DFT results

Task: estimate the HSE06 on r2SCAN geometries result for a Ga atom (with a share of the trapped electrons; neighbours O at 1.85, 1.87 and 1.93 Å; nearest metal Ga at 2.38 Å; 4.27 Å from the defect) at interstitial H (charge -1; as a hydroxyl; nearest metals Ga at 2.2 Å, Ga at 2.4 Å, Zn at 2.4 Å, Zn at 2.6 Å and Zn at 2.7 Å) in amorphous gallium zinc oxide with an atomic Ga:Zn ratio of 1:1 (remark: such values missed their lab check; a learned potential made the glass; metals trap two of the electrons, and in HSE06 such forms are almost never as stable as charge +1; includes a lasting rearrangement of the glass).
Answer: ⁷¹Ga quadrupole coupling constant (C_Q) -27.2 MHz and asymmetry ηQ of the quadrupole coupling tensor 0.26

Q: What does harmonic transition-state theory on optB88-vdW//rev-vdW-DF2 give for the reaction AlBrCl* → AlCl* + Br* on Al/Sc-terminated Al3Sc(111) (remark: the same calculation in rev-vdW-DF2 missed its lab check on barriers)?
A: The log₁₀ of the forward rate constant kf (s⁻¹) at 200 °C is 11.3, the log₁₀ of the forward rate constant kf (s⁻¹) at 300 °C is 11.5, the log₁₀ of the forward rate constant kf (s⁻¹) at 400 °C is 11.7 and the log10(k_rev/s⁻¹) at 300 °C, per site at unit coverages is 10.3.

Task: estimate the r2SCAN ΔSCF on r2SCAN+rVV10 geometries result for a surface Ir atom (bonded to 9 Ir, and to O of the adsorbate; 0.1 Å above the adsorbate-free surface's top heavy atom; one of 3 alike) beside adsorbed atomic O on bare Ir(111) slab (coverage 0.98 per nm²).
Answer: EB(Ir 4f7/2) (EF = 0, calibrated to one experimental line) 60.60 eV, EB(Ir 4f7/2) − EB(substrate Ir 4f7/2) -0.21 eV, initial-state component of the Ir 4f7/2 binding energy shift with respect to the substrate line -0.23 eV and final-state contribution to the Ir 4f7/2 core-level shift relative to the substrate peak 0.02 eV

Q: What does DFT (LDA) give for a 4-layer stack of InSe in AbbA CaaC AccA CbbC stacking (sites lettered from the bottom, anions in capitals) (remark: not checked against measurements)?
A: The site-averaged electrostatic potential difference φ_2 − φ_1 (layers indexed bottom to top) is 33.7 mV, the site-averaged electrostatic potential difference φ_3 − φ_2 (layers indexed bottom to top) is 0.0 mV and the site-averaged electrostatic potential difference φ_4 − φ_3 (layers indexed bottom to top) is -33.8 mV.

Q: What does DFT-r2SCAN give for Ti substituting for Co at the coincidence interface of Si-terminated CoSi2(111) with β-Si3N4(0001) (most stable site, one solute atom per 0.49 nm², matched at 4:1 surface cells, rotated by 0°, Si3N4 strained by -1.2% and -1.2%) (remark: an idealized interface, with no sites tried inside the Si3N4)?
A: The d_min(Ti-Si) at the Ti solute is 2.55 angstrom, the d_min(Ti-N) at the Ti solute is 3.12 angstrom, the d_min(Ti-Co) at the Ti solute is 3.28 angstrom, the atoms-in-molecules (AIM) charge of the Ti solute atom is 1.25 e, the atomic magnetic moment of the Ti solute, Hirshfeld partitioning is 0.60 μ_B and the Voronoi volume of the Ti solute is 16.2 Å³.

Task: estimate the r2SCAN+rVV10//rev-vdW-DF2 result for the elementary step BH₃* + * → BH₂* + H* on Ru(0001) (remark: the same calculation in rev-vdW-DF2 missed its lab check).
Answer: activation barrier relative to the adsorbed reactant 0.28 eV and ETS relative to the gas-phase reactant -3.06 eV

Q: What does r2SCAN+rVV10//rev-vdW-DF2 give for the reaction CH2N* → HCN* + H* on Mo(321) (remark: the same calculation in rev-vdW-DF2 missed its lab check)?
A: The activation barrier relative to the adsorbed reactant is 0.70 eV.

Q: What does DD-r2SCAN give for calcium substituting for hafnium in monoclinic hafnium oxide in P2₁/c (net spin 1 μB at charge -1 and 0 μB at charge -2) (remark: one charge is never the lowest (negative U); such values missed their lab check)?
A: The 1D effective phonon energy ħΩ, charge -1, -1/-2 CCD is 29 meV, the reorganisation energy λ for q = -2, starting at the q = -1 equilibrium geometry is 1.40 eV, the S (q = -2, from the q = -1 geometry) is 38, the 1D effective phonon energy ħΩ, charge -2, -1/-2 CCD is 32 meV and the emission linewidth at 0 K for electron capture by the -1 charge state is 0.56 eV.